Simulation summary

1. rhombohedral ordered Ta₀.₅Nb₀.₅Mo₆ in R3̄, #148, -0.75% biaxial strain in the (0001) plane: r²SCAN calculated Eg 0.0 eV
2. corundum-type In2O3 in R-3c, +2.25% shear strain between [1-100] and [11-20]: r²SCAN (remark: doubtful) direction-averaged hole mass mh (harmonic mean) 1.608 m0
3. AlIn2Sb3 in Imm2, +2% uniaxial strain along [100], other dimensions held: CHGNet 0.3.0 (machine-learned potential) (remark: doubtful: it relaxed to a cell whose proportions differ from the given one's by over 8%) energy relative to the unstrained structure 1.818 meV atom⁻¹, σ_uniaxial (tensile > 0) 0.975 GPa
4. orthorhombic YZn₄Ga in Cmmm, #65: PET-OMat-S (machine-learned potential) mean atomic volume 18 Å³/atom